First-principles data

Calculations on the 17 O atoms (those within 4 Å of the defect) at an O vacancy with one H 2.6 Å away (charge -1; as H on metal; the missing O was bonded to 2 In and 1 Zn; the metals nearest to the vacant site are Zn at 1.7 Å, In at 1.7 Å, In at 1.9 Å, In at 3.2 Å and Zn at 3.7 Å) in amorphous In-Zn-O with In:Zn = 1:2 with r2SCAN (remark: not checked against measurements; a learned potential made the glass; metals trap two of the electrons, and in HSE06 such forms are almost never as stable as charge +1; without the cell's charged background, about 0.2 eV higher per unit of positive charge) yield a mean initial-state O 1s binding-energy shift (relative to the same atoms without the defect) of -0.04 eV.
Calculations on interstitial W in BN [F-43m] (neutral, 1e20 defects/cm³) with HSE06 (partly with r2SCAN force constants) + T-matrix and Boltzmann transport (remark: the same calculation in r2SCAN missed its lab check; from a small supercell, whose images affect the defect strongly) yield a mean phonon-defect scattering rate from the force-constant change alone (3 THz) of 2.8 ns⁻¹, a mean phonon-defect scattering rate from the force-constant change alone (4 THz) of 11 ns⁻¹, a mean phonon-defect scattering rate from the force-constant change alone (6 THz) of 100 ns⁻¹, a mean phonon-defect scattering rate from the force-constant change alone (8 THz) of 310 ns⁻¹, a mean phonon-defect scattering rate from the force-constant change alone (12 THz) of 370 ns⁻¹ and a mean phonon-defect scattering rate from the force-constant change alone (16 THz) of 290 ns⁻¹.
Calculations on near-interface N vacancy in Si₃N₄/GaN(11̄00) (depth 4.4 Å in GaN from interface 2, 4 Ga nearest neighbours) with HSE06 (remark: one site in one model) yield a net spin moment (charge state +1) of 0.00 μB and a shortest distance across the vacancy, Ga-Ga (charge state +1) of 3.15 Å.
Calculations on the gas-phase silylation Ir(Me-amd)(CO)2 + Si2H6 → Ir(SiH3)(CO)2 + SiH3N(C(CH3)(NCH3))(CH3) (Me-amd: N,N'-dimethylacetamidinate) with PW6B95-D3(BJ)//ωB97X-D3(BJ) (remark: not checked against measurements) yield a transition-state enthalpy at 298 K (relative to the separated reactants, singlet path, step 1 of 2) of 36.5 kJ/mol.